crystal	system	theory	shortest B–Ru interatomic distance [Å]	Bader charge on the boron solute [e]	normal expansion relative to the clean grain boundary [Å]
B at the (213̄1) twin GB in Ru (hcp)	interstitial, 1.07 solute atoms per nm²	DFT (r2SCAN)	2.11	-0.16	0.06